ordered In<sub>0.5</sub>Al<sub>0.5</sub>P<sub>0.5</sub>As<sub>0.5</sub> (Pmn2<sub>1</sub>), on the lattice of InGaPAs; HSE06@PBE; calculated electronic band gap 1.97 eV
Si2CGe (Pmc21), -1% biaxial strain in the (100) plane; AM05; calculated electronic band gap 0.00 eV